Calculations on CuMg2S4Sb (R3m) with r²SCAN+rVV10 yield a formation enthalpy of -0.9 eV/atom.